Computed values

| crystal | symmetry | case | theory | remark | absorption coefficient α at λ = 589 nm (SOC included) [per μm] |
|---|---|---|---|---|---|
| indium monotelluride (InTe) | P6_3/mmc | gap: HSE06, wavelength: 589, thickness: 500 | r²SCAN with spin-orbit coupling, by independent particles and with the shift to HSE06's gap | rough | 3.02 |
| Ba2HfS4 | I4/mmm | gap: HSE06, wavelength: 589, thickness: 500 | r²SCAN with spin-orbit coupling, by independent particles and with the shift to HSE06's gap | rough | 1.32 |
| Sr2Ca2SbBr5 | Immm | gap: HSE06, wavelength: 589, thickness: 500 | r²SCAN with spin-orbit coupling, by independent particles and with the shift to HSE06's gap | rough | 2.04 |
| BaYAgTe3 | Cmcm | gap: HSE06, wavelength: 589, thickness: 500 | r²SCAN with spin-orbit coupling, by independent particles and with the shift to HSE06's gap | rough | 1.70 |